{"compound": "Cs2PdAgF6", "space_group": "Fm-3m", "method": "vdW-DF-cx", "electronic density of states near the Fermi level (within about 0.2 eV) [states/eV per atom]": 0.397}